At the PBEsol (partly with r²SCAN force constants) + T-matrix and Boltzmann transport level, Cd substituting for In in ZB InAs (defects of charge -1 at 1 × 10²⁰ cm⁻³, no scattering by free electrons or holes) (remark: the same calculation in r2SCAN missed its lab check on dopants that give free carriers; the defect's scattering is probably a little low; the host's gap nearly or wholly closes in this functional) shows a kL (T = 300 K, boundary scattering length 20 nm) of 2.94 W/m·K, a kL (T = 300 K, boundary scattering length 100 nm) of 6.06 W/m·K and a kL (T = 300 K, boundary scattering length 1000 nm) of 11.8 W/m·K.
According to PBEsol ΔSCF on r²SCAN+rVV10 geometries, a C atom (bonded to H and 2 C; one of 4 alike) of intact adsorbed MgCp2 on clean monoclinic HfO2(-111) slab (surface concentration Γ = 0.76 nm⁻²) (remark: its lab check passed, but had no case like this; partly dissociated, with a bond stretched by over 18%) has a C 1s BE (vs. E_vac of the adsorbate-free surface, one-point calibration to experiment) of 289.24 eV.
According to ωB97X-D3(BJ), the gas-phase protolysis MoO2Br2 + CH3C(O)OH → MoO2(CH3C(O)O)Br + HBr has a r(Mo–O) for the bond formed in the first product of 2.12 angstrom, a MBO of the newly formed Mo–O bond in product 1 of 1.01, a Hirshfeld partial charge on the Mo atom of the first product of 0.90 e, a d(H–Br) of the new bond in the second product of 1.42 angstrom and a Mayer bond order between the newly bonded H and Br atoms in the second product of 0.99.
At the DFT-r2SCAN level, an O atom (bonded to 3 In; to 3 In and 1 Ga without the defect; 3.46 Å from the defect) at interstitial H (charge +1; as a hydroxyl; nearest metals In at 2.5 Å, In at 2.6 Å, In at 2.7 Å, In at 2.7 Å and Ga at 3.2 Å) in amorphous In-Ga oxide (In:Ga = 2:1) (remark: not checked against measurements; a learned potential made the glass; without the cell's charged background, about 0.2 eV higher per unit of positive charge; with the core hole its sign may differ) shows an initial-state O 1s core-level shift (CLS) from the mean O binding energy in the defect-free film of -0.58 eV and an initial-state O 1s core-level binding energy shift relative to the same atom in the defect-free structure of -0.16 eV.